Task: estimate the r2SCAN ΔSCF result for a Be-on-Al substitution complexed with an interstitial H atom in zinc-blende aluminum arsenide (space group F-43m) (charge 0, atom: As with 1 Be at 2.23 Å and 3 Al at 2.46 Å, 2.2 Å from the defect) (remark: such values missed their lab check; one k-point can split like atoms by about 0.3 eV).
Answer: core-level As 3d binding-energy shift (relative to the perfect crystal) -0.13 eV, initial-state part of the As 3d shift (relative to the perfect crystal) -0.15 eV and final-state (screening) part of the As 3d shift (relative to the perfect crystal) 0.02 eV

Task: estimate the PBEsol ΔSCF on r2SCAN geometries result for a Ga-on-As antisite complexed with a Zn-on-Ga substitution in zinc-blende gallium(III) arsenide (charge -1, atom: As with 1 Zn at 2.39 Å and 3 Ga at 2.44 to 2.46 Å, 2.4 Å from the defect) (remark: such values missed their lab check; one k-point can split like atoms by about 0.3 eV).
Answer: core-level As 3d binding-energy shift (relative to the perfect crystal) -0.33 eV